* an isolated pair of neutral Na and Mo atoms, lowest electronic state found, relative to the separate atoms: scalar-relativistic PBE0 (remark: not checked against measurements) potential energy of interaction with the atoms 0.2 Å apart 8699.9 eV, potential energy of interaction with the atoms 0.25 Å apart 5384.9 eV, potential energy of interaction with the atoms 0.3 Å apart 3505.8 eV, potential energy of interaction with the atoms 0.35 Å apart 2398.9 eV, potential energy of interaction with the atoms 0.4 Å apart 1714.4 eV, potential energy of interaction with the atoms 0.45 Å apart 1261.8 eV
* As–Zr pair (neutral atoms, isolated), lowest-energy state found, with respect to the isolated atoms: scalar-relativistic Hartree-Fock (remark: not checked against measurements) potential energy of interaction with the atoms 0.7 Å apart 635.7 eV, potential energy of interaction with the atoms 0.8 Å apart 388.0 eV, potential energy of interaction with the atoms 0.9 Å apart 249.6 eV, potential energy of interaction with the atoms 1 Å apart 164.7 eV, potential energy of interaction with the atoms 1.1 Å apart 109.3 eV, potential energy of interaction with the atoms 1.2 Å apart 72.77 eV